First-principles data

compound & space group & case & method & surface energy per unit area [J/m²] \\
\hline
CrB2 & P63/mmc & (10-12) surface & r²SCAN & 2.66 \\
Zn₂SiO₄ (zinc silicate) & R3̄ & (31̄2̄1)-oriented surface & r²SCAN & 1.24 \\